Computed values

W_5 cluster on the clean Ti-terminated TiN(111) surface, lowest-energy geometry found, no chemical reaction with the support / RPBE (remark: the same calculation in r2SCAN+rVV10 missed its lab check; the slab's magnetism may be an artefact) / energy per atom relative to the bulk metal 1.36 eV / Eb = (E_slab + n E_atom − E_cluster/slab)/n 6.30 eV / fragmentation energy into adsorbed clusters of 3 and 2 atoms 1.33 eV
gaseous SeO(OH), name: hydroxooxoselenium / ωB97X-D3(BJ) / harmonic wave number ν̃ of vibration 1 of 6 in order of increasing energy 200 1/cm / harmonic wave number ν̃ of vibration 2 of 6 in order of increasing energy 302 1/cm / harmonic wave number ν̃ of vibration 3 of 6 in order of increasing energy 696 1/cm / harmonic wave number ν̃ of vibration 4 of 6 in order of increasing energy 986 1/cm / harmonic wave number ν̃ of vibration 5 of 6 in order of increasing energy 1053 1/cm / harmonic wave number ν̃ of vibration 6 of 6 in order of increasing energy 3798 1/cm